According to HSE06+SOC, electrons in Sn₂Ca₃O₇ (Cmcm) has an absolute Seebeck coefficient S(T = 900 K) at doping level N = 1e+18 cm⁻³ of -527 μV K⁻¹, an absolute Seebeck coefficient S(T = 900 K) at doping level N = 1e+19 cm⁻³ of -330 μV K⁻¹ and an absolute Seebeck coefficient S(T = 900 K) at doping level N = 1e+20 cm⁻³ of -150 μV K⁻¹.
At the HSE06+SOC level, holes in TiGeO₄ (Cmmm) shows an absolute Seebeck coefficient S(T = 900 K) at doping level N = 1e+18 cm⁻³ of 707 μV K⁻¹, an absolute Seebeck coefficient S(T = 900 K) at doping level N = 1e+19 cm⁻³ of 509 μV K⁻¹, an absolute Seebeck coefficient S(T = 900 K) at doping level N = 1e+20 cm⁻³ of 313 μV K⁻¹ and an absolute Seebeck coefficient S(T = 900 K) at doping level N = 1e+21 cm⁻³ of 138 μV K⁻¹.
At the r2SCAN+SOC level, electrons in C6H15NO8 (P21) (remark: The electrons are so heavy that they may hop rather than move in bands, which the calculation assumes) shows an absolute Seebeck coefficient S(T = 900 K) at doping level N = 1e+18 cm⁻³ of -763 μV K⁻¹, an absolute Seebeck coefficient S(T = 900 K) at doping level N = 1e+19 cm⁻³ of -565 μV K⁻¹, an absolute Seebeck coefficient S(T = 900 K) at doping level N = 1e+20 cm⁻³ of -366 μV K⁻¹ and an absolute Seebeck coefficient S(T = 900 K) at doping level N = 1e+21 cm⁻³ of -158 μV K⁻¹.
At the HSE06+SOC level, electrons in orthorhombic GeS₂ shows an absolute Seebeck coefficient S(T = 900 K) at doping level N = 1e+18 cm⁻³ of -742 μV K⁻¹, an absolute Seebeck coefficient S(T = 900 K) at doping level N = 1e+19 cm⁻³ of -543 μV K⁻¹, an absolute Seebeck coefficient S(T = 900 K) at doping level N = 1e+20 cm⁻³ of -346 μV K⁻¹ and an absolute Seebeck coefficient S(T = 900 K) at doping level N = 1e+21 cm⁻³ of -156 μV K⁻¹.
According to r2SCAN+SOC, holes in Ta₂CaBaO₇ (Immm) has an absolute Seebeck coefficient S(T = 900 K) at doping level N = 1e+18 cm⁻³ of 734 μV K⁻¹, an absolute Seebeck coefficient S(T = 900 K) at doping level N = 1e+19 cm⁻³ of 535 μV K⁻¹, an absolute Seebeck coefficient S(T = 900 K) at doping level N = 1e+20 cm⁻³ of 337 μV K⁻¹ and an absolute Seebeck coefficient S(T = 900 K) at doping level N = 1e+21 cm⁻³ of 142 μV K⁻¹.
According to r2SCAN+SOC, electrons in Zn₂AgBO₄ (I4̄2m) (remark: The undoped crystal's own electrons and holes change the coefficient by 10 μV/K or more up to 10¹⁸ per cm³ at 900 K, and the second set's often at heavier doping and lower temperature too. Those values hang on the gap, and on giving electrons and holes the same relaxation time. r2SCAN usually makes a gap too narrow. HSE06 gives these bands a gap of 2.09 eV) has an absolute Seebeck coefficient S(T = 900 K) at doping level N = 1e+18 cm⁻³ of -434 μV K⁻¹, an absolute Seebeck coefficient S(T = 900 K) at doping level N = 1e+19 cm⁻³ of -291 μV K⁻¹ and an absolute Seebeck coefficient S(T = 900 K) at doping level N = 1e+20 cm⁻³ of -122 μV K⁻¹.
According to HSE06+SOC, electrons in SnTiMg₂O₆ (R3) has an absolute Seebeck coefficient S(T = 900 K) at doping level N = 1e+18 cm⁻³ of -776 μV K⁻¹, an absolute Seebeck coefficient S(T = 900 K) at doping level N = 1e+19 cm⁻³ of -578 μV K⁻¹, an absolute Seebeck coefficient S(T = 900 K) at doping level N = 1e+20 cm⁻³ of -380 μV K⁻¹ and an absolute Seebeck coefficient S(T = 900 K) at doping level N = 1e+21 cm⁻³ of -187 μV K⁻¹.
According to r2SCAN+SOC, holes in Li2UMo2O10 (P-1) (remark: The holes are so heavy that they may hop rather than move in bands, which the calculation assumes) has an absolute Seebeck coefficient S(T = 900 K) at doping level N = 1e+18 cm⁻³ of 791 μV K⁻¹, an absolute Seebeck coefficient S(T = 900 K) at doping level N = 1e+19 cm⁻³ of 593 μV K⁻¹, an absolute Seebeck coefficient S(T = 900 K) at doping level N = 1e+20 cm⁻³ of 394 μV K⁻¹ and an absolute Seebeck coefficient S(T = 900 K) at doping level N = 1e+21 cm⁻³ of 188 μV K⁻¹.